Computed values

HSE06 gives orthorhombic BaPbSn2O6 [Pmm2] a calculated widest band gap in the vicinity of the Fermi level of 2.734 eV and a calculated E_gap (HOMO-LUMO) of 2.734 eV.
r2SCAN gives the (11-20) face of hexagonal Hf4ZnInC2 [P-6m2] (8.2 Å thick) a D(E) averaged from about 0.2 eV below to about 0.2 eV above EF of 0.606 states/eV per atom.
r2SCAN predicts that a neutral Hf vacancy (VHf) (next to 2 C and 3 N) in monoclinic Hf8C4N3 [C2/m] (30-atom supercell, elemental reference states) has an E_form of 4.3 eV.
PBEsol gives the (010) face of orthorhombic ScAgSnS3 [Cmcm] (13.7 Å thick) an E_vac − E_CBM of 4.3 eV.
PBEsol gives monoclinic Mg4La2PtLi [Pm] a D(E) averaged from about 0.4 eV below to about 0.4 eV above EF of 0.667 states/eV per atom.
optB88-vdW predicts that a neutral Ga interstitial (Ga_i) in tetragonal Ba2Ga3Al4Ge [P-4m2] (40 atoms/cell) has a D(E) averaged from about 0.4 eV below to about 0.4 eV above EF of 0.298 states/eV per atom.
PBEsol gives the (111) face of cubic Ca6Mg2O [Fm-3m] (5.8 Å thick) an E_surf of 0.6 J m-2.
r²SCAN+D3(BJ)-ATM gives a neutral Y vacancy in YMo2Si2C [P4/mmm] (48-atom cell) a D(E) averaged from about 0.4 eV below to about 0.4 eV above EF of 0.469 states/eV per atom.